Computed values

| crystal | space group | case | method | remark | result |
|---|---|---|---|---|---|
| iridium monosilicide | Pnma, No. 62 | S at a vacancy trap on the Ir sublattice, S next to 4 Si and 1 Ir, including the vacancy's formation, S taken from H2S with release of H2, removed Ir referred to the pure element | r2SCAN+rVV10 on rescaled r2SCAN geometries | not checked against measurements | energy of solution ΔE_sol (ZPE not included) 2.53 eV; solution energy with zero-point vibrational energy (ZPVE) evaluated at the r2SCAN level 2.45 eV |
| tantalum disilicide | P6222, No. 180 | Bi on the Si site (Bi_Si) | optB86b-vdW on r2SCAN geometries | not checked against measurements | defect formation energy of dissolved Bi, chemical potentials fixed by bulk Bi and bulk Si 3.28 eV |
| Sc2O3 in non-crystalline form | - | one Kr atom, at one cell's lowest site, centred 0.8 Å from the nearest atom of the undisturbed glass, closest contact Kr to O 2.69 Å | PBE0-D3(BJ) on r2SCAN+rVV10 geometries | not checked against measurements; a learned potential made the glass; bonds of the glass change | E_sol (vs. free gas, < 0 if bound) 2.77 eV |
| hafnium(IV) carbide | Fm-3m, No. 225 | Zn on the Hf site (Zn_Hf), rich limits set by the pure elements or spontaneous vacancies, ignoring other compounds | RPBE on r2SCAN geometries | not checked against measurements | defect formation energy of dissolved Zn, Hf-rich chemical potentials, bulk Zn reference 5.45 eV; defect formation energy of dissolved Zn, C-rich chemical potentials, bulk Zn reference 4.33 eV |
| iridium(IV) oxide | P42/mnm, No. 136 | Ge on the O site (Ge_O), rich limits set by the pure elements or spontaneous vacancies, ignoring other compounds | PBEsol on r2SCAN geometries | not checked against measurements | defect formation energy of dissolved Ge, Ir-rich chemical potentials, bulk Ge reference 4.01 eV; defect formation energy of dissolved Ge, O-rich chemical potentials, bulk Ge reference 5.33 eV |
| dinickel silicide | Pnma, No. 62 | Ta interstitial (Ta_i) | RPBE on r2SCAN geometries | not checked against measurements; the whole cell distorts, so it may depend on the cell's size; it pushes an atom of Ni off its site | solution energy of Ta relative to bulk Ta 3.31 eV |
| Ti3SiC2 | P63/mmc | In on C's site | optB86b-vdW on r2SCAN geometries | not checked against measurements | solution energy of In relative to bulk In and diamond 7.40 eV |
| tantalum(III) nitride | P-6m2, No. 187 | P interstitial (P_i), most stable site, P takes a site of N and pushes that atom out, P next to 1 N and 6 Ta, host N displaced off the lattice sites, P taken from P2 gas | r2SCAN | not checked against measurements; the small cell strains the interstitial, raising its energy | energy of solution ΔE_sol (ZPE not included) 6.31 eV; dissolution energy including zero-point vibrational energy 6.38 eV |
| platinum dialuminide | Fm-3m, No. 225 | P interstitial (P_i), most stable site, P takes a site of Pt and pushes that atom out, P next to 8 Al, host Pt displaced off the lattice sites, P taken from PH3 with release of H2 | r2SCAN | not checked against measurements; the lowest interstitial has a host atom off its site, which may take a high barrier to reach; in the undisturbed crystal it would dissolve less, bind to vacancies much more strongly and perhaps move faster | energy of solution ΔE_sol (ZPE not included) 0.07 eV; dissolution energy including zero-point vibrational energy -0.13 eV |
| single interstitial Cr atom in a-Si3N4 | - | charge +2, Fermi level at mid-gap, mean over cells' lowest sites | PBEsol on r2SCAN geometries | not checked against measurements; a learned potential made the glass; the guest binds to a flaw of the glass in some cells; the glass settled further in some cells | solution energy referenced to bulk Cr 1.62 eV; insertion energy relative to an isolated Cr atom -3.13 eV |
| Pd_i in a-SiN:H ([H] = 20 at.%) | - | charge +1, Fermi level at mid-gap, mean over cells' lowest sites | DD-PBE0 on r2SCAN geometries | not checked against measurements; the glass is a bond-switching model | insertion energy relative to an isolated Pd atom -1.39 eV |
| gold dialuminide | Fm-3m, No. 225 | La on the Al site (La_Al) | PBEsol on r2SCAN geometries | not checked against measurements | defect formation energy of dissolved La, chemical potentials fixed by bulk La and bulk Al 1.78 eV |
| niobium diboride | P6/mmm, No. 191 | vanadium on the Nb site | PBEsol on r2SCAN geometries | not checked against measurements | defect formation energy of dissolved V, chemical potentials fixed by bulk V and bulk Nb 0.26 eV |
| molybdenum hemicarbide | Pbcn, No. 60 | Ir on the Mo site (Ir_Mo), rich limits set by the pure elements or spontaneous vacancies, ignoring other compounds | RPBE on r2SCAN geometries | not checked against measurements | defect formation energy of dissolved Ir, Mo-rich chemical potentials, bulk Ir reference 1.19 eV; defect formation energy of dissolved Ir, C-rich chemical potentials, bulk Ir reference 0.91 eV |
| tungsten mononitride | Pm-3m, No. 221 | Ir on the W site (Ir_W) | optB86b-vdW on r2SCAN geometries | not checked against measurements | defect formation energy of dissolved Ir, chemical potentials fixed by bulk Ir and bulk W 2.21 eV |
| extra Ag atom in borosilicate glass with four B to 15 Si | - | charge -1, Fermi level at mid-gap, mean over cells' lowest sites | PBEsol on r2SCAN geometries | not checked against measurements; the glass is a bond-switching model | solution energy referenced to bulk Ag 4.27 eV; insertion energy relative to an isolated Ag atom 1.18 eV |
| an extra Hf atom in amorphous TiSi | - | relaxed from the largest voids, mean over sites | r2SCAN | not checked against measurements; a learned potential made the glass | solution energy referenced to bulk Hf -0.24 eV |
| single interstitial Ge atom in a-ZrO2 | - | charge 0, mean over cells' lowest sites | DD-PBE0 on r2SCAN geometries | not checked against measurements; a learned potential made the glass; charge or spin leaves the guest in some cells | insertion energy relative to an isolated Ge atom -1.20 eV |
| nickel disilicide | Fm-3m, No. 225 | Mn on the Ni site (Mn_Ni), rich limits set by the pure elements or spontaneous vacancies, ignoring other compounds | optB86b-vdW on r2SCAN geometries | not checked against measurements | defect formation energy of dissolved Mn, Ni-rich chemical potentials, bulk Mn reference -0.36 eV; defect formation energy of dissolved Mn, Si-rich chemical potentials, bulk Mn reference -1.34 eV |
| ZrN | Fm-3m | Ge on Zr's site, rich limits set by the pure elements or spontaneous vacancies, ignoring other compounds | r2SCAN | not checked against measurements | defect formation energy of dissolved Ge, Zr-rich chemical potentials, bulk Ge reference 5.29 eV; defect formation energy of dissolved Ge, N-rich chemical potentials, bulk Ge reference 3.08 eV |
| ditantalum carbide | P-3m1, No. 164 | In on the C site (In_C), rich limits set by the pure elements or spontaneous vacancies, ignoring other compounds | r2SCAN | not checked against measurements | defect formation energy of dissolved In, Ta-rich chemical potentials, bulk In reference 7.77 eV; defect formation energy of dissolved In, C-rich chemical potentials, bulk In reference 9.97 eV |
| Al3Ru2 | I4/mmm, No. 139 | Ca on the Ru site (Ca_Ru) | r2SCAN | not checked against measurements | defect formation energy of dissolved Ca, chemical potentials fixed by bulk Ca and bulk Ru 3.76 eV |
| niobium(III) nitride | P-6m2, No. 187 | Cl interstitial (Cl_i), most stable site, Cl takes a site of N and pushes that atom out, Cl next to 6 Nb and 9 N, host N displaced off the lattice sites, Cl taken from HCl with release of H2 | r2SCAN | not checked against measurements; the small cell strains the interstitial, raising its energy | energy of solution ΔE_sol (ZPE not included) 9.03 eV; dissolution energy including zero-point vibrational energy 9.06 eV |
| single interstitial Ir atom in a-ZrSiO4 | - | charge +1, Fermi level at mid-gap, mean over cells' lowest sites | HSE06 on r2SCAN geometries | not checked against measurements; a learned potential made the glass | insertion energy relative to an isolated Ir atom -3.99 eV |